DFT results

[PBE+D3(BJ)] trigonal titanium disulphide (space group P-3m1): lattice constant a = 3.359 Å, lattice constant c = 5.502 Å, density = 3.458 g/cm³, mean distance to the nearest neighbour = 2.410 Å, mean spacing of the layers = 5.502 Å [experiment: a = 3.41, c = 5.69 Å (trigonal C6, 298 K), density = 3.27 g/cm³ (C6)]
[DFT-PBEsol] TaNb2N3 (space group P-6m2), Se substituting for N (next to 6 Nb), 1 in 12: density of states within about 0.4 eV of the Fermi level = 0.126 states/eV per atom
[DFT-PBEsol] monoclinic tantalum(IV) telluride (010) surface (space group C2/m), t_film = 3.6 Å: mean distance to the nearest neighbour = 2.664 Å, distance between the film's outermost nuclei = 2.818 Å, shortest distance between two atoms = 2.664 Å
[DFT-PBE] rhombohedral Ta2NbC2 (space group R-3m): density of states within about 0.4 eV of the Fermi level = 0.345 states/eV per atom